Simulation summary

Crystal; Space group; System; Functional; Remark; Result
cubic BAs; F-43m; interstitial W, neutral; HSE06 (partly with r2SCAN force constants) + T-matrix; "not checked against measurements; from a small supercell, whose images affect the defect strongly"; lowest resonant phonon-scattering frequency (sharp or broad, from the scattering phase shifts) 2.8 THz
gas-phase insertion ScCp2Cl + SiF2 → Sc(SiClF2)Cp2; -; -; collision-limit rate theory on PW6B95-D3(BJ)//ωB97X-D3(BJ); "the same calculation in ωB97M-V missed its lab check on rates; no saddle was found, and the real rate may be far lower; may be far slower at low pressure; the bond is only partly broken in the product"; "log10 of an upper bound on the rate constant in cm³ molecule⁻¹ s⁻¹ (100 °C, high-pressure limit) -9.5; log10 of an upper bound on the rate constant in cm³ molecule⁻¹ s⁻¹ (200 °C, high-pressure limit) -9.5; log10 of an upper bound on the rate constant in cm³ molecule⁻¹ s⁻¹ (300 °C, high-pressure limit) -9.4; log10 of an upper bound on the rate constant in cm³ molecule⁻¹ s⁻¹ (400 °C, high-pressure limit) -9.4"
amorphous Ga-Zn-O with Ga:Zn = 1:2; -; O atom (neighbours Ga at 1.83 Å (which has 4 O), Ga at 1.87 Å (4 O), Zn at 2.03 Å (4 O)), quenched structure 6, no defects; HSE06 ΔSCF on r2SCAN geometries; "not checked against measurements; a learned potential made the glass"; core-level O 1s binding-energy shift (relative to its element's mean in the defect-free film) 0.61 eV
Ta(NtBu)(NEt2)3 adsorbed on bare Si0.5Ge0.5(100), with buckled dimers (p(2×2)); -; molecular adsorbate, areal density 0.41 nm⁻²; r2SCAN+rVV10; "partly dissociated, with a bond stretched by over 18%; one random arrangement of the alloy"; "net Bader charge on the adsorbate -0.33 e; vacuum level shift on adsorption -0.96 eV"
a-Al2O3, surface OH number density = 7.2 per nm²; -; etch step *Al + *OH + HI(g) → *Al-I + H2O(g) (HI turning OH into H2O), 1.11 nm² supercell; ωB97M-V//r2SCAN+rVV10; "not checked against measurements; a higher saddle may lie on the way; a lower path may exist; one patch of a glass that a learned potential made; other bonds change too; the saddle covers only a later part of the step; the saddle covers only part of the step; the surface is metastable, as it has a lower form"; reverse barrier (from the adsorbed products) 0.04 eV
cubic SrTiO3 (Pm-3m) with La on 3.7% of the Sr sites (6.2×10²⁰ cm⁻³); -; periodic array of neutral dopants, at the undoped r2SCAN lattice, no spin-orbit coupling; LAK on r2SCAN geometries; "not checked against measurements; forms that distort the whole host were lower"; "Fermi level above the conduction band edge (undoped host with as many electrons in rigid bands) 0.108 eV; density of states at the Fermi level (undoped host with as many electrons in rigid bands) 9.5e+21 per eV per cm³"
(10-10)-oriented GaN whose outermost Ga atoms each carry one NH2 and whose outermost N atoms each carry one H; -; "C atom (in C3H9Si; bonded to 3 H and Si; one of 3 alike) of the adsorbed product of the step N-H* + SiMe3(NMe2) → N-SiMe3* + HNMe2, coverage = 1.01/nm2"; r2SCAN ΔSCF on r2SCAN+rVV10 geometries; "not checked against measurements; the product may have lower forms"; initial-state part of the C 1s shift (relative to C bonded to 3 H and Si in gaseous SiMe3(NMe2)) -0.18 eV
wurtzite-type Al0.75Sc0.25N containing Hf at 6.25% of cation sites and charge-balancing cation vacancies at 2.08% of cation sites; -; -3% biaxially strained (0001) film, disorder represented by a single Al32Sc12Hf3N48 SQS, concerted polarization flip through the flat-layered hexagonal structure; r2SCAN+rVV10; "this method missed its lab check; real films switch at far lower fields"; "intrinsic coercive field from the path's steepest slope (forward) 32.4 MV/cm; intrinsic coercive field from the path's steepest slope (backward) 32.7 MV/cm"
tetragonal (P42/nmc) Hf0.5Zr0.5O2 with La on 9.38% of the cation sites and V on 9.38% of the cation sites; -; stress-free, one quasi-random Hf13Zr13La3V3O64 cell; r2SCAN+rVV10; "not checked against measurements; the tetragonal cell is distorted, and is tetragonal only on average"; "shortest edge of the pseudocubic cell 5.119 Å; middle edge of the pseudocubic cell 5.152 Å; longest edge of the pseudocubic cell 5.215 Å"
amorphous In-Zn-O with In:Zn = 2:1; -; "Zn atom (bonded to 4 O; 3.83 Å from the defect) at interstitial H (charge -1; as H on metal; nearest metals In at 2.0 Å, In at 2.1 Å, In at 2.8 Å, In at 3.0 Å and Zn at 3.0 Å)"; r²SCAN; "such values missed their lab check; a learned potential made the glass; usually not the lowest form at this charge; includes a lasting rearrangement of the glass"; "quadrupole coupling C_Q of ⁶⁷Zn 23.4 MHz; field-gradient asymmetry η 0.28"
Si diffusion along the coherent interface of Rh(111) with Ru(0001); -; 1:1 coincidence cell, rotation angle 0°, Ru strained by -0.6% and -0.6%; RPBE; "the same calculation in r2SCAN missed its lab check; an idealized interface"; "migration barrier of the pair of substitutional Si and a vacancy on Rh sites (along [-101]) 0.88 eV; migration barrier of the pair of substitutional Si and a vacancy on Rh sites (along [1-21]) 0.88 eV"
rhenium; P63/mmc; fully relaxed (0001)[1-100] shear deformation; PBEsol; "the same calculation in r2SCAN missed its lab check; in r2SCAN the structure is unstable, or nearly so, even before it's strained; earlier instabilities weren't tested"; ideal shear strength (first peak of the true stress) 11.7 GPa
tantalum phosphide; I41md; free-standing 1.14 nm thick (001) film, 8 atomic layers thick, inequivalent surfaces, Ta-terminated top covered by an ordered nitrogen overlayer at 9 atoms nm⁻²; r²SCAN; -; "height of N above the film's highest atom 1.03 Å; shortest distance from adsorbed N to Ta 1.96 Å"
amorphous Si2N2O with surface concentrations [NH2] = 1.7 nm⁻², [OH] = 3.4 nm⁻² and [NH] = 3.4 nm⁻²; -; etch step (*NH)2(*O)SiF + H2O(g) → (*NH)2SiF(OH) + *OH (H2O breaking the Si-O back bond), 1.18 nm² cell, at the silicon atom that initially has bonds of 1.59 Å to fluorine, 1.64 Å to oxygen and 1.69 and 1.71 Å to nitrogen and loses the 1.64 Å bond; HSE06-D3(BJ)//r2SCAN+rVV10; "one patch of a glass that a learned potential made; one site of one small amorphous model; the surface is metastable, as it has a lower form"; "calculated gap of the thin slab with its surface states (before the step) 5.19 eV; highest occupied level of the slab (before the step, relative to vacuum) -6.20 eV; lowest unoccupied level of the slab (before the step, relative to vacuum) -1.01 eV; calculated gap of the thin slab with its surface states (at the transition state) 5.10 eV"
reaction Ir(EtCp)(cod)* → Ir(cyclo[C(CHCH3)CHCHCHCH])(cod)* + H* on Ir(211) precovered with 7.7 CO per nm²; -; 1.82 nm² cell, cod: 1,5-cyclooctadiene; r2SCAN+rVV10//rev-vdW-DF2; the same calculation in rev-vdW-DF2 missed its lab check on clean surfaces' barriers; activation barrier from the adsorbed reactant 0.53 eV
F at the Σ3 (111)[1-10] symmetric tilt grain boundary in bcc W; -; interstitial, 1.44 solute atoms per nm²; r²SCAN; -; "shortest F-W distance 2.25 Å; Bader charge of the F solute -0.82 e; expansion normal to the boundary, relative to the clean one 0.07 Å"
calcium fluoride; Fm-3m; interstitial F complexed with H at an interstitial site (F_{i}–H_{i}), charge 0, C3v symmetry, local vibrational mode: the 3rd highest of 4; PBEsol at r2SCAN's lattice; -; harmonic wavenumber 538 cm-1
the gas-phase reaction SiH2(NEt2)2 + HF → SiH2F(NEt2) + HNEt2; -; -; transition-state theory on ωB97M-V//PBE0-D3(BJ); "not checked against measurements; the reactants first form a complex; the barrier from the reactants' complex may be much higher"; "log10 of the rate per molecule in s⁻¹ under 100 Pa of the co-reactant (200 °C) 1.7; log10 of the rate per molecule in s⁻¹ under 100 Pa of the co-reactant (300 °C) 1.7; log10 of the rate per molecule in s⁻¹ under 100 Pa of the co-reactant (400 °C) 1.7"
low quartz (silicon dioxide); -; S-for-O substitution complexed with a Sn-for-Si substitution (S_{O}–Sn_{Si}), total magnetization (μB): 0 for q = +2, 1 for q = +1, metastable minimum for q = +2; HSE06; "it has rearranged away from the named sites; one charge is never the lowest (negative U)"; "transition level above valence band (+2/+1) 0.46 eV; transition level below conduction band (+2/+1) 7.36 eV"
wurtzite beryllia; P63mc; Pt interstitial migration, path: the lowest for long-range travel within one plane, charge 0; r²SCAN; not checked against measurements; migration barrier 1.16 eV
LaAlO3 in non-crystalline form; -; one He atom, at one cell's bottleneck, in a ring of 2 Al, 2 La and 4 O atoms, centred 1.79 Å from the nearest atom of the undisturbed glass, closest contact He to O 2.08 Å, at the transition state; r2SCAN+rVV10; a learned potential made the glass; "Bader charge of He -0.04 e; largest displacement of an atom of the glass 0.33 Å; strain energy of the glass 0.26 eV"
HCHO adsorbed on Br-precovered Mo(110) with 6.2 Br atoms per nm²; -; supercell area of 1.12 nm²; rev-vdW-DF2; -; "net Bader charge on the adsorbate -0.93 e; work function change on adsorption 0.05 eV; highest harmonic wavenumber of the adsorbate 2963 cm-1"
am-In2O3; -; O atom (bonded to 4 In at 2.08 to 2.24 Å), quenched structure 7, no defects; r²SCAN; "such values missed their lab check; a learned potential made the glass"; "quadrupole coupling C_Q of ¹⁷O 2.57 MHz; field-gradient asymmetry η 0.88"
H-decorated V_O near the interface between the (001) face of monoclinic HfO2 and amorphous SiO2; -; interface 1, 2.5 Å deep in the monoclinic HfO2; HISS; "one site in one model; a nearby site is lower; a lower state of another sort isn't counted; includes a wider rearrangement of the stack; the same calculation in HSE06 missed its lab check"; transition level above valence band of monoclinic HfO2 (+1/-1) 5.25 eV
gas-phase abstraction pathway from Si(CH3)4 + H to Si(CH2)(CH3)3 + H2; -; -; ωB97M-V//ωB97X-D3(BJ); -; "reaction enthalpy at 298 K -6.3 kJ/mol; Gibbs energy of reaction at 100 °C and 1 bar -24.3 kJ/mol; Gibbs energy of reaction at 200 °C and 1 bar -29.0 kJ/mol; Gibbs energy of reaction at 300 °C and 1 bar -33.7 kJ/mol; Gibbs energy of reaction at 400 °C and 1 bar -38.4 kJ/mol"
transfer of 2 BiF5 units from the solid to the gas phase as Bi2F10; -; chain structure, space group I4/m, 1 formula unit per primitive cell; rev-vdW-DF2; "this method missed its lab check on differences between like compounds; probably too high, as the crystal has no thermal expansion or disorder; the crystal's bond lengths may be wrong, to judge by measurements"; sublimation entropy at 298 K and 1 bar 200 J/(mol K)
Ge(111), with one H on each top Ge atom; -; etch step (*Ge)3Ge(OCH3) + H2O(g) → (*Ge)2Ge(OCH3)(OH) + *GeH (H2O breaking the Ge-Ge back bond), 1.25 nm² cell; r2SCAN+rVV10; -; "Ge-O distance at the transition state (a bond that the reaction forms) 1.92 Å; Ge-H distance at the transition state (a bond that the reaction forms) 1.72 Å; O-H distance at the transition state (a bond that the reaction breaks) 1.26 Å; Ge-Ge distance at the transition state (a bond that the reaction breaks) 3.33 Å; lower bound on the transition state's imaginary frequency 841 cm-1"
amorphous Ga-Zn-O with Ga:Zn = 5:1; -; "O atom (bonded to 3 Ga; 3.00 Å from the defect) at an O vacancy (charge +2; the missing O was bonded to 3 Ga; nearest metals Ga at 2.0 Å, Ga at 2.1 Å, Ga at 2.7 Å, Ga at 2.7 Å and Zn at 3.2 Å)"; LAK on r2SCAN geometries; "such values missed their lab check; a learned potential made the glass"; quadrupole coupling C_Q of ¹⁷O 4.53 MHz
ordered Mg0.25Zn0.75Se; P-43m; Ni at an interstitial site (Ni_{i}), ordered phase of the alloy, optimal growth conditions for incorporation, Ni chemical potential 0 eV relative to its elemental reference; r2SCAN with HSE06 band edges; "a lower state may be missing; not checked against measurements"; "formation energy with Fermi level at valence band top (charge +2) -0.07 eV; formation energy with Fermi level at valence band top (charge +1) 0.40 eV; formation energy with Fermi level at valence band top (charge 0) 1.92 eV; formation energy with Fermi level at valence band top (charge -1) 5.43 eV; formation energy with Fermi level in mid gap 1.72 eV"
titanium aluminide; P4/mmm; Br at an interstitial site (Br_{i}), 1 bar Br2 atmosphere, in the absence of compound formation; PBEsol on rescaled r2SCAN geometries; "not checked against measurements; run without spin, though r2SCAN would give the crystal moments"; "log10 of the solubility in Br atoms per host atom (100 °C) -49.1; log10 of the solubility in Br atoms per host atom (400 °C) -29.5; log10 of the solubility in Br atoms per host atom (800 °C) -20.3"
near-interfacial aluminum vacancy in the Al2O3/Al0.25Ga0.75N(0001) system; -; Al0.25Ga0.75N (0001) Ga-face against Al2O3, interface 1, 6.0 Å into Al0.25Ga0.75N, site bonded to 4 N; HSE06; one site in one model; "net spin moment (charge state 0) 3 μB; shortest distance across the vacancy, N-N (charge state 0) 3.42 Å; largest Hirshfeld spin of one atom, on N (charge state 0) 0.62 μB"
β-gallium(III) oxide; -; Li-for-Ga substitution complexed with a Ti-for-Ga substitution (Li_{Ga}–Ti_{Ga}), charge 0, spin 1/2, on the Ga site with 4 O at a mean 1.84 Å and the Ga site with 6 O at a mean 2.00 Å, about C1 symmetry, nucleus: O with 2 Ga at 1.89 to 2.01 Å and 1 Li at 1.95 Å, with the most spin; HSE06; -; "isotropic ¹⁷O hyperfine coupling a -59.6 MHz; axial ¹⁷O hyperfine coupling b (A∥ = a + 2b) -127 MHz; quadrupole coupling eQVzz/h of ¹⁷O -12.6 MHz; field-gradient asymmetry η 0.52; net spin on the atom (in its Voronoi cell) 0.833 electrons; net s spin on the atom (in its PAW sphere) 0.013 electrons"